Computed values

## gas-phase reaction SnMe3(NiPr2) → SnMe3(NHiPr) + propene
r²SCAN-D4//PBE0-D3(BJ) results
remark: not checked against measurements
heat of reaction at 298 K (ΔH, negative if exothermic): 60.8 kJ mol⁻¹

## indium gallium zinc oxide (ZnInGaO4) in R3m, Zn-site Ag (Ag_Zn), using elemental reference phases for the atomic chemical potentials
r²SCAN with HSE06 band edges results
remark: not checked against measurements
formation energy with the Fermi level at midgap: 4.03 eV
most stable charge state with the Fermi level at midgap: 0.00 e

## bare W(110), C atom (in C2H5; bonded to 3 H and C, and to W of the surface; one of 2 alike) of reacted AlEt3 (split into C2H5Al (on W) and 2 × C2H5 (on W)), coverage 0.88 per nm²
RPBE ΔSCF on r²SCAN+rVV10 geometries results
remark: its lab check passed, but had no case like this; other products may be lower
C 1s BE (vs. E_F, one-point calibration to experiment): 285.32 eV

## elementary step CH2C(CH)CH2* → CH2C(C)CH2* + H* on the N-terminated (10-11) surface of ε-phase TaN
harmonic transition-state theory on r²SCAN+rVV10//rev-vdW-DF2 results
remark: the same calculation in rev-vdW-DF2 missed its lab check on barriers
200 °C forward rate constant, log10(k/s⁻¹): 4.6
300 °C forward rate constant, log10(k/s⁻¹): 6.1
400 °C forward rate constant, log10(k/s⁻¹): 7.2
log10 of the reverse rate constant in s⁻¹ at 300 °C, per site at unit coverages: 3.4